Calculated properties

Within PBEsol, ZrSi2C3 (Imm2) is found to have a volume of 12.0 Å³/atom.
ScInS2 (R-3m) was studied in PBEsol, where its lowest optical phonon at the zone centre (negative if imaginary) equals 51.85 cm⁻¹.
β-CuCNS (P63mc) (sheared by +1.8% between the [0001] and [1-100] axes) was studied in PET-OMAD-S (machine-learned potential), where its energy relative to the unstrained cell equals 0.136 meV/atom and its shear stress equals 0.154 GPa.
TaRuGe (P-6m2) was studied in HSE06 (remark: without LO-TO splitting), where its highest zone-center phonon frequency equals 277 cm-1.
Within HSE06, Y2AlSi2 (Immm) (+1% biaxial strain parallel to (001), zero out-of-plane strain) is found to have a density of states within about 0.2 eV of the Fermi level of 0.393 states/eV per atom, an energy relative to the unstrained cell of 2.592 meV/atom and a mean in-plane stress, positive in tension of 1.954 GPa.
YSn (Cmcm) was studied in HSE06 (remark: without LO-TO splitting), where its highest zone-center phonon frequency equals 180 cm-1.
Mg4S2SeTe (R3m) was studied in PET-MAD-S 1.6 (machine-learned potential), where its lowest optical phonon at the zone centre (negative if imaginary) equals 41.86 cm⁻¹.
Within HSE06, Zr3Ti6C2N (C2/m) is found to have a calculated band gap of 0.00 eV.
Hf2CdN (Cmcm) was studied in r²SCAN (remark: without LO-TO splitting), where its highest zone-center phonon frequency equals 546 cm-1.
TiNb5C3 (R3) was studied in SevenNet-0 (machine-learned potential) (remark: without LO-TO splitting), where its highest zone-center phonon frequency equals 598 cm-1.
γ-H4NBr (-0.75% strain applied along the [100] axis) was studied in PET-OMAD-S+D3(BJ) (machine-learned potential), where its lowest optical phonon at the zone centre (negative if imaginary) equals 67.40 cm⁻¹.
V4Cr (I4/m) was studied in PET-OMat-S (machine-learned potential) (remark: without LO-TO splitting), where its highest zone-center phonon frequency equals 265 cm-1.
PTeS2 (P1) was studied in rVV10 (remark: without LO-TO splitting), where its highest zone-center phonon frequency equals 439 cm-1.
Within HSE06, Zn4SeSPo2 (I-4) (+1% uniaxial strain along [110]) is found to have a volume of 26.4 Å³/atom.
PtPdIn (C2/m) was studied in SG4, where its formation energy equals -0.47 eV/atom.
MgGeAs2 (Pna21) was studied in r2SCAN+rVV10, where its mean electron effective mass equals 0.39 m_e.
TiVW (I4mm) was studied in HSE06, where its volume equals 15.2 Å³/atom.
TiRhPdCu (Pmmm) was studied in LDA (remark: doubtful: it includes the strain energy of another functional's geometry), where its formation energy equals -0.58 eV/atom.
Within r2SCAN+D3(BJ)-ATM, CsTaOBr2Cl2 (C2) is found to have a volume of 27.6 Å³/atom.
Ga7N2P4As (R3m) was studied in AM05 (remark: doubtful: it includes the strain energy of another functional's geometry), where its formation energy equals -0.26 eV/atom.
Within MACE-MPA-0 (machine-learned potential), TaB (Cmcm) (+3% shear strain between [100] and [010]) is found to have an energy relative to the unstrained cell of 8.133 meV/atom and a shear stress of 7.659 GPa.
Within MS-B86bl, MnV3P2 (I4mm) is found to have a volume of 12.8 Å³/atom.
Within r²SCAN, beta-cristobalite SiO2 (I-42d) (sheared by +1.2% between the [110] and [001] axes) is found to have a mean distance to the nearest neighbour of 1.613 Å, a shortest distance from O to its first shell of neighbours of 1.612 Å and a longest distance from O to its first shell of neighbours of 1.613 Å.
Within HSE06, Ag3Al5 (Fmm2) (remark: doubtful) is found to have a density of states within about 0.2 eV of the Fermi level of 0.276 states/eV per atom.